First-principles data

amorphous indium gallium zinc oxide with an atomic ratio of In:Ga:Zn = 2:2:1, O atom (of a hydroxyl; neighbours Zn at 2.09 Å (which has 4 O), In at 2.16 Å (6 O), Zn at 2.18 Å (6 O); H at 0.977 Å; 0.98 Å from the defect) at interstitial H (charge +1; as a hydroxyl; nearest metals Zn at 2.4 Å, Zn at 2.6 Å, In at 2.7 Å, In at 2.7 Å and In at 2.8 Å), convolved with a 1 eV broadening function, energies calibrated on the observed peak of ZnO / r²SCAN with a full core hole (remark: such values missed their lab check; a learned potential made the glass) / photon energy at which the O K-edge absorption cross section first reaches 0.25 Mb 533.34 eV / O K-edge absorption centroid position in the 528–548 eV window 539.37 eV / E_peak (O K-edge XAS, peak 1 of 3) 536.7 eV / O K-edge XAS peak position (peak 2 of 3) 539.3 eV / hν at O K-edge XAS peak 3 of 3 545.4 eV
m-zirconium dioxide, complex formed by gallium at the zirconium position and an interstitial fluorine atom, charge -1, spin 1/2, about C1 symmetry, nucleus: Zr with 7 O at 2.09 to 2.29 Å and 1 F at 2.15 Å, 2.22 Å from the atom with the most spin / DD-PBE0 on HSE06 geometries (remark: this charge is never the stable one) / ⁹¹Zr nuclear quadrupole coupling constant (NQCC) -27.2 MHz / spin-up minus spin-down electron count in the atom's Voronoi cell -0.014 electrons